Computed values

| formula | system | method | remark | result |
|---|---|---|---|---|
| gas-phase dissociative ionization e⁻ + InMe2(NH2) → InMe2⁺ + NH2 + 2 e⁻ | - | ωB97M-V//ωB97X-D3(BJ) | not checked against measurements | thermodynamic threshold (T = 0 K) 9.12 eV |
| InGaZnO4 in the amorphous phase | O atom (bonded to 2 In, 1 Ga and 1 Zn at 1.86 to 2.35 Å), melt-quench model no. 7, without defects | r2SCAN with semicore states | such values missed their lab check; a learned potential made the glass | oxygen-17 quadrupolar coupling C_Q 3.41 MHz |
| H3O⁺-assisted Si–O bond cleavage by H3PO4 in the low-k organosilicate cluster model Si(CH3)(OH)2-OSiH3 in aqueous solution | with 3 extra water molecules treated explicitly, 1 mol L⁻¹ preassembled etchant, via an associative pathway | B3LYP-D4/C-PCM | this method missed its lab check | increase in Gibbs energy at 25 °C across the pair of points setting the barrier in ωB97M-V 73.0 kJ/mol |
| the gas-phase dissociative electron attachment e⁻ + Hf(NMe2)2(NEtMe) → Hf(NMe2)2 + NEtMe⁻ | - | ωB97M-V//ωB97X-D3(BJ) | not checked against measurements | thermodynamic threshold (T = 0 K) 3.04 eV |
| clean TiN(100) | (benzene)(1,3-cyclohexadiene)ruthenium adsorbed, cell footprint 1.16 nm² | r2SCAN+rVV10 | not checked against measurements; the adsorbed molecule has a nearly broken bond | molecular adsorption energy (negative if bound) -1.19 eV |
| bond scission of adsorbed SiF3 that gives SiF2* and F* on iridium (211) | - | RPBE//rev-vdW-DF2 | - | intrinsic activation energy of the surface step, from the adsorbed reactant 1.26 eV |
| F/SiO2(0001) (α-quartz, F coverage 9.7 nm⁻²) | etch step (*O)SiF3 + HF(g) + HF(g) → *OH + HF(g) + SiF4(g) (HF breaking the last Si-O back bond, with a second HF as the proton's relay; once the site has reacted with 1 HF), computational cell spanning 1.44 nm² in the surface plane | HSE06-D3(BJ)//r2SCAN+rVV10 with a ωB97M-V cluster correction | r2SCAN+rVV10 missed its lab check on barriers; a higher saddle may lie on the way; a lower adsorbed state, with the proton already passed, may exist; the saddle covers only a later part of the step | activation barrier relative to the adsorbed reactants 1.38 eV |
| the aqueous half-reaction [V(OH)(H2O)5]²⁺ + e⁻ ⇌ [V(OH)(H2O)5]⁺ | - | r2SCAN-D4/SMD//B3LYP-D4 with no outer waters and a literature proton hydration energy | the same calculation in ωB97M-V/SMD missed its lab check; the method's mean absolute error on like measurements is 0.26 V | standard reduction potential E° versus the standard hydrogen electrode -0.74 V |
| amorphous Si3N4, surface groups: 4.3 NH2/nm² + 4.3 NH/nm² | bis(cyclopentadienyl)ruthenium adsorbed, cell footprint 1.16 nm² | ωB97M-V//r2SCAN+rVV10 | not checked against measurements; one patch of a glass that a learned potential made; the slab has a lower form | molecular adsorption energy (negative if bound) -0.90 eV |
| dissociation step *SiH2N(CH3)2 → *N(CH3)2 + *SiH2 on the (321) facet of Mo | - | harmonic transition-state theory on rev-vdW-DF2 | this method missed its lab check on barriers | log₁₀ of the forward rate constant kf (s⁻¹) at 200 °C 10.0; log₁₀ of the forward rate constant kf (s⁻¹) at 300 °C 10.6; log₁₀ of the forward rate constant kf (s⁻¹) at 400 °C 11.1; log10 of the backward rate constant in site⁻¹ s⁻¹ at 300 °C and unit coverages 2.9 |
| otherwise H-terminated Si(110) | band of the Si-H stretch of SiH bonded to three Si (2 modes per cell) at the reacting site after the step SiH2Cl* → SiH* + HCl(g) (at two bonded surface atoms (Si-SiH2Cl and Si-H)), cell covering 1.3 square nanometres | r2SCAN+rVV10 | the product may have lower forms | intensity-weighted band centre (harmonic) 2149 1/cm; Morse-estimated fundamental ν01 2069 1/cm; harmonic freq. (deuterated, H → D) 1545 1/cm |
| single adsorbed Ru atom on Ru(0001) surface-alloyed with Ir to 25% of the top layer | - | PBEsol | the same calculation in r2SCAN+rVV10 missed its lab check on metal adatoms; functionals disagree on its spin; the added element's arrangement is assumed | adatom binding energy relative to the free atom (negative = bound) -6.100 eV |
| TiO2 glass | one H2 molecule, solute at rest in its lowest-energy site in one amorphous cell, centred 2.33 Å from the nearest atom of the solute-free host, minimum solute–host separation r(H–O) = 2.35 Å | r2SCAN+rVV10 | a learned potential made the glass | molecular Bader charge -0.01 e; bond length r of the molecule 0.742 angstrom; maximum displacement d_max of any glass atom 0.11 angstrom; strain energy stored in the glass 0.05 eV |
| gas-phase dissociation Nb(NtBu)Br → Nb(NtBu) + Br | - | B2GP-PLYP-D3(BJ)//ωB97X-D3(BJ) | not checked against measurements | energy required to break the bond at T = 0 K 4.23 eV |
| NH3 adsorbed on Al-terminated γ-TiAl(110) | - | detailed balance with unit sticking on r2SCAN+rVV10//rev-vdW-DF2 | the same calculation in rev-vdW-DF2 missed its lab check on binding energies; the slab's lower magnetic state isn't used | log10 k_des(200 °C) in s⁻¹ 5.5; log10 k_des(300 °C) in s⁻¹ 7.1; log10 k_des(400 °C) in s⁻¹ 8.2 |
| bare monoclinic ZrO2(-111) | etch step CF4(g) → CF3 (on 1 O) + F (on 1 Zr) (CF4 breaking its C-F bond), 1.33 nm² cell | transition-state theory on HSE06-D3(BJ)//r2SCAN+rVV10 | not checked against measurements | log10 of the rate per empty site in s⁻¹ for gas-phase reactant at 1 Torr crossing the barrier at 25 °C -32.8; log10 of the rate per empty site in s⁻¹ for gas-phase reactant at 1 Torr crossing the barrier at 250 °C -17.8; log10 of the rate per empty site in s⁻¹ for gas-phase reactant at 1 Torr crossing the barrier at 600 °C -9.5; log10 k_ads→TS (s⁻¹) at 25 °C, adsorbed state as reactant -26.6; log10 k_ads→TS (s⁻¹) at 250 °C, adsorbed state as reactant -10.0; log10 k_ads→TS (s⁻¹) at 600 °C, adsorbed state as reactant -1.1 |